Q: What does N12 give for the (11-20) surface plane of MgCdSTe (R3m, rhombohedral) (4.3 Å slab)?
A: The electron affinity is 3.02 eV.

Task: estimate the r2SCAN result for LaCrCl₂F₄ (I4/mmm, tetragonal).
Answer: calculated band gap 2.53 eV

Q: What does PBEsol give for the (010) surface plane of Ga₂SSeTe (Cm, monoclinic) (3.9 Å slab)?
A: The surface energy is 0.30 J/m².

Task: estimate the PBE0-1/3 result for a neutral mercury-site vacancy (site 3 of 3) in pinchite (Hg₅O₄Cl₂) (periodic cell with 44 atoms) (remark: doubtful).
Answer: calculated widest gap near the Fermi level 2.105 eV

Q: What does PBEsol give for a neutral Ir-on-Ga antisite in SrRuIrGa2 (I-4m2) (25-atom cell, from the pure elements)?
A: The formation energy is 1.55 eV.

Q: What does r2SCAN give for HfZrN2O (I4mm)?
A: The formation energy is -2.39 eV per atom.

Task: estimate the HSE06 result for Y6SbP2Se3 (P-1).
Answer: density of states within about 0.4 eV of the Fermi level 0.270 states/eV per atom

Task: estimate the LDA result for a neutral N vacancy (site 1 of 2) in GeNO2 (Pm) (32-atom cell).
Answer: net spin moment of the cell 3 μB

Task: estimate the TM result for an iron atom occupying a tungsten lattice site in V-W compound V₂W (Fd-3m, cubic) (25% Fe-doped).
Answer: density of states within about 0.4 eV of the Fermi level 0.785 states/eV per atom, spin polarisation near the Fermi level 23.09 %, net spin moment of the cell 2.945 μB and largest spin moment on one atom 2.533 μB

Task: estimate the r2SCAN result for the (100) surface plane of Ir-In compound IrIn₅ (I4/mcm, tetragonal) (10.6 Å slab).
Answer: calculated band gap 0.00 eV

Q: What does PBEsol give for a (10-11)-cut slab of V-Sn compound VSn (~8 Å thick)?
A: The lattice constant a is 5.396 Å, the lattice constant b is 13.09 Å, the mean distance to the nearest neighbour is 2.574 Å and the height between the outermost atoms is 6.889 Å.

Q: What does HSE06 give for NiAgRuCu₂Al₅ (Cm, monoclinic)?
A: The formation energy is -0.33 eV per atom.

Q: What does MS0 give for the (0001) surface plane of Pd-Au compound PdAu₃ (P6₃/mmc, hexagonal) (9.4 Å slab) (remark: doubtful)?
A: The work function is 5.30 eV.

Task: estimate the r2SCAN result for a tin atom occupying an aluminum lattice site (site 3 of 3) in In₃Al₃PAs₅ (R3, rhombohedral) (1 out of 6).
Answer: lattice constant a 7.237 Å, lattice constant c 20.45 Å, mean distance from the doped site to its 4 nearest neighbours 2.721 Å and change in volume per atom 2.570 %

Q: What does r2SCAN give for the (11-20) surface plane of Co-Au-Ag-In compound CoAu₂AgIn (P3m1, trigonal) (6.5 Å slab) (remark: doubtful: the cells may differ in a second way, such as a distortion that only some of them made, so their differences needn't come from the stated change)?
A: The surface energy is 0.89 J/m².

Task: estimate the r2SCAN result for the (10-10) surface plane of lithium praseodymium germanide (LiPrGe) (P-62m, hexagonal) (6.2 Å slab) (remark: doubtful: the cell isn't fully relaxed).
Answer: largest spin moment on one atom 2.133 μB